Calculated properties

1. IrOsP2Rb (No. 119): r2SCAN nearest neighbours (Ir–P) 2.33 Å, nearest neighbours (Os–P) 2.33 Å, nearest neighbours (Rb–P) 3.56 Å
2. As4Fe (No. 12): r2SCAN nearest neighbours (Fe–As) 2.32 Å
3. Rb3B6O10Cl (R3m): r2SCAN nearest neighbours (B–O) 1.36 Å, nearest neighbours (Rb–O) 2.85 Å, nearest neighbours (Rb–Cl) 3.34 Å
4. NbIn (P21/m): r2SCAN nearest neighbours (Nb–In) 2.83 Å